Simulation summary

* KBa6CaBi3Te3 (R3, #146): r²SCAN+rVV10 energy relative to competing phases 44 meV atom⁻¹
* Ba2Mo2O3(O2)F8 (P1, #1): DFT (r2SCAN) atomic volume 14.6 Å3/atom
* V9Mn8Fe2 (I4/mmm, #139), (112) facet: DFT (r2SCAN) specific surface energy 2.39 J m-2
* AlSiCN (P3m1, #156): RPA on RPBE's orbitals, for r²SCAN's lowest face RPA surface energy 2.72 J m-2
* La3Bi5O12 (P1, #1): r²SCAN+U bulk modulus 57 GPa
* Li3Ba5Ag2Te5F5 (P2/c, #13): hybrid DFT (HSE06) magnetization M 0.00 μB per atom
* RbY2Au4 (I4/mmm, #139): DFT (r2SCAN) density 9.90 g/cm3, energy relative to competing phases 75 meV atom⁻¹, atomization energy per atom 3.95 eV atom⁻¹, DOS at the Fermi level 0.56 per eV per atom
* Zn3WO6 (C2/c): r²SCAN+rVV10 E_form -1.89 eV atom⁻¹
* W3ReGa2C (Fd-3m, #227): DFT (PBEsol) bulk modulus 291 GPa
* Ga23Sn6IrO48 (Cm, #8): r²SCANh magnetization M 0.00 μB per atom
* FeGa4 (Im-3m, #229): DFT (r2SCAN) bulk modulus 89 GPa
* Y9RhTe8 (R-3, #148), (2-1-16) facet: DFT (r2SCAN) non-dissociative H2 adsorption energy with the r2SCAN functional -0.23 eV
* NiHf2S4 (P-3m1, #164): HSE06 with spin-orbit coupling computed band gap 0.26 eV
* BiMnSbS4 (Cmc2_1, #36): r²SCAN+rVV10 E_form -0.58 eV atom⁻¹
* Ta3S (P4/nmm, #129): r²SCAN+rVV10 E_form -0.53 eV atom⁻¹
* SrTi15C12O6 (P-31m), (0001) surface: DFT (r2SCAN) work function Φ 1.68 eV